[MS2] VTiSi2 (Cmmm), +3% uniaxial strain along [001] (remark: doubtful): strain energy per atom = 6.801 meV per atom
[DFT (PBE)] C1 N1 Nb1 Ta1 (Pm), [100] axis strained uniaxially by -3%: average DOS within approximately ±0.2 eV of the Fermi level = 0.607 states/eV per atom, strain energy per atom = 5.214 meV per atom, uniaxial tensile stress (negative in compression) = -4.323 GPa
[DFT (PBEsol)] Ru3AuAlB7 (Pm), -2% biaxial strain in the (001) plane: average DOS within approximately ±0.4 eV of the Fermi level = 0.249 states/eV per atom, average in-plane normal stress (+ tensile, − compressive) = -6.510 GPa
[PBE+D3(BJ)] Hf3 S4 Se2 (P-3m1), ordering with P-3m1 symmetry, 33% of pairs unlike: calculated smallest direct gap = 1.309 eV
[DFT (PBEsol)] C3 Nb2 Ta1 (P3m1), at the lattice parameters of TaNb2N3 (remark: doubtful: the average over energy may be far from the value at the Fermi level itself, and can even change the other way): average DOS within approximately ±0.4 eV of the Fermi level = 0.638 states/eV per atom
[DFT (PBEsol)] Al1 As1 Ni2 (Pmc21), (100) plane strained biaxially by +3%: distance from Al to its farthest first-shell neighbor = 2.522 angstrom, strain component in the direction normal to (100) = -3.549 %
[DFT (PBEsol)] Ge1 Hf1 O10 W2 (Pmm2), (001) plane strained biaxially by -3% (remark: doubtful): strain energy per atom = 33.12 meV per atom
[LAK] Ta2InC (P63/mmc): volume per atom = 16 A^3/atom
[DFT (PBEsol)] Ge1 Pb2 Se3 (P3m1): E_f = -0.4 eV atom⁻¹
[DFT (PBE)] Ge1 Si1 (R-3m): lattice parameter a = 3.962 angstrom, c-axis length = 19.39 angstrom, ρ = 3.806 g/cm3, ⟨dNN⟩ = 2.393 angstrom, shortest Si–X distance (X any atom) = 2.361 angstrom
[DFT (PBEsol)] Ge1 S4 Sn1 (I-4): E_f = -0.3 eV atom⁻¹
[DFT (PBEsol)] O4 S1 Ta2 (C2/m), at a pressure of 3 GPa: volume per atom = 20 A^3/atom